DFT results

Calculations on S-site-doped 2H-MoS2 (P63/mmc) with an atomic ratio P/(S + P) of 1% (3.7×10²⁰ cm⁻³) (bulk layered material, ordered neutral dopants, lattice constants fixed at pristine r2SCAN+rVV10 values, SOC neglected) with r²SCAN on r²SCAN+rVV10 geometries (remark: the same calculation in HSE06 missed its lab check) yield an optical effective mass of the holes of 0.825 m_e and a unscreened plasma energy of 0.785 eV.
With r²SCAN+rVV10, we obtain for RuO4 adsorbed on a-HfO2 with an OH site density of 6.7 sites/nm² (slab cell with a surface area of 1.19 nm²) (remark: a structure isn't fully relaxed; one patch of a glass that a learned potential made) a shortest distance from the molecule's O to the surface's Hf of 2.46 Å and a net Bader charge of the adsorbed molecule of -0.26 e.
Calculations on Cr:ZrO2 in the antipolar Pbca phase, 6.25 cation% Cr, with compensating V_O on 1.56% of O sites (σ = 0, single SQS configuration, Zr30Cr2O63) with r²SCAN+rVV10 (remark: not checked against measurements) yield a shortest edge of the pseudocubic cell of 5.030 Å, a middle edge of the pseudocubic cell of 5.068 Å and a longest edge of the pseudocubic cell of 5.234 Å.
With r²SCAN + spin-orbit coupling, we obtain for Rh2YSi2 [I4/mmm] (crystal structure from r2SCAN) a mean Fermi velocity of 5.86 ×10⁵ m/s.
With r²SCAN on an unrelaxed geometry taken from a crystal, we obtain for gaseous Co(C8H17N4)2 (C8H17N4 has SMILES CN(C)N=CC=N[N-]C(C)(C)C) (from the crystal with space group P-1, 2 formula units per primitive cell) an energy of the S = 1/2 state relative to the S = 3/2 state of 59 kJ/mol and an energy of the S = 5/2 state relative to the S = 3/2 state of 203 kJ/mol.
Calculations on interstitial H atom in the vicinity of the a-Al2O3/a-InGaZnO4 interface (on the a-InGaZnO4 side, 0.4 Å from interface 2, bonds: 1 O at charge +1, 1 In at charge -1) with HSE06 hybrid DFT (remark: one site in one model; one charge is only metastable; the glass itself may hold the carrier; its depth differs with its charge; this method missed its lab check; includes rebonding) yield a mass-weighted displacement ΔQ between the charge states (+1/-1) of 20.9 amu^½ Å.
Calculations on lanthanum-doped wurtzite Ga0.75Sc0.25N (2.08% of cation sites) (σ = 0, single SQS configuration, Ga35Sc12LaN48) with HSE06 hybrid DFT (remark: the same calculation in r2SCAN+rVV10 missed its lab check) yield an optical permittivity perpendicular to c of 5.39 and an optical permittivity along c of 5.51.
With r²SCAN on r²SCAN+rVV10 geometries, we obtain for the adsorbed product of the step O-AlMe2* + H → O-AlMe(CH2)* + H2 (earlier: AlMe3 monomer binds at O-H and loses Me as CH4) on (101) face of alpha-cristobalite SiO2 carrying 4.9 hydroxyls per square nanometre as single silanols (0.61 nm⁻² coverage) (remark: the product may have lower forms) a shift of the vacuum level by the adsorbate (relative to the adsorbate-free surface) of -0.02 eV.